Calculated properties

Within rev-vdW-DF2, CH3C(O)2CHC(CH)O(ads) on Ir(100) is found to have a nearest surface Ir distance from adsorbate C of 2.05 Å, a nearest surface Ir distance from adsorbate O of 2.00 Å, a d_max(C-C) within the adsorbate of 1.55 Å and a longest C-O bond length in the adsorbate of 1.49 Å.